Calculated properties

Within r²SCAN, B7As3Sb4 (space group R3) is found to have a density of 5.786 g/cm³, a mean distance to the nearest neighbour of 2.139 Å, a lattice constant a of 9.455 Å, a lattice constant c of 8.758 Å and a mean distance from the B site to its 4 nearest neighbours of 2.192 Å.